DFT results

scalar-relativistic r²SCAN predicts that an isolated neutral In–Hg atom pair (lowest-lying state found, measured from the free-atom dissociation limit) (remark: not checked against measurements) has an interaction energy (1.5 Å apart) of 40.14 eV, an interaction energy (1.6 Å apart) of 26.19 eV, an interaction energy (1.8 Å apart) of 11.02 eV, an interaction energy (2 Å apart) of 4.413 eV, an interaction energy (2.2 Å apart) of 1.544 eV and an interaction energy (2.4 Å apart) of 0.328 eV.